First-principles data

| compound | symmetry | system | theory | remark | result |
|---|---|---|---|---|---|
| HfO2 | Pca21 | C on O's site next to Y on Hf's site, charge -1, at a 4-fold site of O, C1 symmetry | RPBE at r2SCAN's lattice | - | bond length C-O (at the defect) 1.606 Å |
| bare W(110) surface | - | C atom (in C3NiO3; bonded to O and Ni, and to 3 W of the surface; one of 2 alike) of the adsorbed product of the step Ni(CO)4 → Ni(CO)3* + CO*, coverage 0.88 × 10¹⁴ cm⁻² | r2SCAN+rVV10 | the product may have lower forms | bond length C-O 1.31 Å; bond length C-Ni 1.91 Å; shortest bond length C-W (to the surface) 2.11 Å; longest bond length C-W (to the surface) 2.37 Å; height above the adsorbate-free surface's top heavy atom 1.5 Å |
| OH-terminated GaN(0001) with H$_2$O replacing OH on one in four of the top Ga atoms | - | C atom (in C5HF6O2, which has no bond to the surface; bonded to O and 2 C; one of 2 alike) of reacted hexafluoroacetylacetone (enol) (split into C5HF6O2 (with no bond to the surface) and H (on O)), coverage 0.95 × 10¹⁴ cm⁻² | r2SCAN+rVV10 | the slab has an unscreened polarization field; the surface is metastable, as it has a lower form; other products may be lower | bond length C-O 1.24 Å; shortest bond length C-C 1.41 Å; longest bond length C-C 1.54 Å; height above the adsorbate-free surface's top heavy atom 2.8 Å |
| bare Si$_{0.5}$Ge$_{0.5}$(100) in the p(2×2) buckled-dimer reconstruction | - | C atom (bonded to O, and to Si of the surface) of intact adsorbed CO, coverage 0.82 × 10¹⁴ cm⁻² | r2SCAN+rVV10 | one random arrangement of the alloy | bond length C-O 1.14 Å; bond length C-Si (to the surface) 1.84 Å; height above the adsorbate-free surface's top heavy atom 0.9 Å |
| bare Ir(111) surface | - | C atom (in C5H7O2; bonded to O and 2 C; one of 2 alike) of the adsorbed product of the step Cu(acac)2 → Cu(acac)* + acac*, coverage 0.98 × 10¹⁴ cm⁻² | r2SCAN+rVV10 | the product may have lower forms | bond length C-O 1.25 Å; shortest bond length C-C 1.47 Å; longest bond length C-C 1.49 Å; height above the adsorbate-free surface's top heavy atom 2.6 Å |
| bare Cu(111) | - | C atom (bonded to O and Co, and to Cu of the surface; one of 2 alike) of intact adsorbed Co(CO)3(NO), coverage 1.14 per nm² | r2SCAN+rVV10 | - | bond length C-O 1.15 Å; bond length C-Co 1.78 Å; bond length C-Cu (to the surface) 2.46 Å; height above the adsorbate-free surface's top heavy atom 2.5 Å |
| ZrO$_2$(001) (monoclinic, clean surface) | - | C atom (in C5H7O2; bonded to O and 2 C; one of 2 alike) of reacted acetylacetone (enol) (split into C5H7O2 (on Zr) and H (on O)), coverage 0.93 × 10¹⁴ cm⁻² | r2SCAN+rVV10 | the surface is metastable, as it has a lower form; other products may be lower | bond length C-O 1.29 Å; shortest bond length C-C 1.39 Å; longest bond length C-C 1.49 Å; height above the adsorbate-free surface's top heavy atom 2.1 Å |
| (2×2)-O/Ru(0001) (0.25 ML, hcp hollow) | - | C atom (bonded to O and Co, and to 3 Ru of the surface; one of 3 alike) of intact adsorbed Co(CO)3(NO), coverage 0.99 × 10¹⁴ cm⁻² | r2SCAN+rVV10 | - | bond length C-O 1.23 Å; bond length C-Co 1.87 Å; shortest bond length C-Ru (to the surface) 2.16 Å; longest bond length C-Ru (to the surface) 2.17 Å; height above the adsorbate-free surface's top heavy atom 0.4 Å |